Computed values

Q: What does r2SCAN+rVV10 give for the reaction Ti-O + HCl → Ti-Cl + H-O of one molecule with one Ti-O bond in amorphous SrTiO3 (at one 1.79 Å bond picked for a low transition state, with the attacked Ti bonded to 5 O, and the leaving O to 2 Ti and 1 Sr at angles of 106° and 157° to the bond, before the molecule comes) (remark: a learned potential made the glass)?
A: The net Bader charge of the titanium atom under attack is 2.21 e and the Bader charge q(O) of the leaving atom is -1.16 e.

Task: estimate the r2SCAN+rVV10 result for the reaction Ti-O + H2S → Ti-SH + H-O of one molecule with one Ti-O bond in amorphous TiO2 (at one 2.08 Å bond picked for a low transition state and for a low product, with the attacked Ti bonded to 5 O, and the leaving O to 2 Ti at an angle of 143° to the bond, with the molecule beside it, before it reacts) (remark: a learned potential made the glass; other bonds change too).
Answer: net Bader charge of the titanium atom under attack 2.31 e, Bader charge q(O) of the leaving atom -1.14 e, Bader charge q of the S from the incoming molecule 0.05 e and Bader charge on the transferred H atom 0.01 e